When CrB-type NbB is calculated with DFT (r2SCAN), the ΔEf is -0.85 eV/atom. When MgGa2GeN4 (space group Cmc21) (temperature: 300) is calculated with hybrid DFT (HSE06), the maximum directional lattice thermal conductivity κ_lat at room temperature (BTE with HSE06 force constants) is 98.59 W m-1 K-1, the isotropic average of κl at room temperature in the absence of isotopic disorder (HSE06 Boltzmann transport calculation) is 95.47 W m-1 K-1, the relative weight of the four-phonon channel in the scattering of phonons that carry heat, from HSE06-based Boltzmann transport at room temperature is 2.4 %, the κ-weighted median phonon MFP (HSE06, BTE, 300 K) is 478.8 nm, the lattice contribution to the a-axis thermal conductivity at room temperature (HSE06 + BTE) is 82.31 W m-1 K-1 and the lattice thermal conductivity κb at room temperature from HSE06 BTE calculations is 85.04 W m-1 K-1. We ran a model fitted to full electron-phonon transport (PBEsol, on bands fitted to HSE06's) on AlSi7C7N (space group R3m) (carriers: electrons) and found that its optimal orientation-averaged n-type S²σ from a model fitted to full e-ph matrix elements is 46 μW/(cm K²). When Mg3NbN3F (space group Pm-3m) is calculated with r2SCAN, for the best-conducting or the mean polarisation, the energy of the first plasmon for the polarisation of highest conductivity or averaged over polarisations is 1.93 eV. When Zn4Te3S (space group Pmn21) is calculated with r2SCANh, the ε(0) is 9.7. We ran DFT (r2SCAN) on Na3N (space group Pnma) and found that its calculated energy band gap is 0.00 eV. When ErWB4 (space group Cmmm) is calculated with DFT (r2SCAN), the modulus of elasticity in shear is 206 GPa and the Young's modulus is 479 GPa. When AlSbO4 (space group I41md) is calculated with hybrid DFT (HSE06), the cell volume per atom is 10.2 Å^3/atom.